Simulation summary

HSE06 predicts that defect complex of C_O and H near the interface of amorphous Al$_{2}$O$_{3}$ on amorphous In$_{3}$GaZn$_{2}$O$_{8}$ (a-Al$_{2}$O$_{3}$ side of interface 1, d = 0.3 Å) (remark: one site in one model; one charge is only metastable; the passivant doesn't stay bonded at the defect; includes a wider rearrangement of the stack; an unsure charge correction; this method missed its lab check) has a thermodynamic transition level ε(+5/+4) relative to the valence band maximum of amorphous In$_{3}$GaZn$_{2}$O$_{8}$ of 4.15 eV.